DFT results

Calculations on tetragonal Sr4AuZn3 [P4/mmm, #123] with DFT (r2SCAN) yield a shear modulus of 19 GPa and a Young's modulus (Y) of 47 GPa. Calculations on orthorhombic SrAu2 [Imma, #74] with DFT (r2SCAN) yield a shear modulus of 20 GPa and a Young's modulus (Y) of 55 GPa. With DFT (r2SCAN), we obtain for hexagonal PtAu15 [P-6m2, #187] a shear modulus of 23 GPa and a Young's modulus (Y) of 67 GPa. Calculations on LiWO3 [R3c] with r2SCAN+rVV10 yield a shear modulus of 103 GPa and a Young's modulus (Y) of 251 GPa.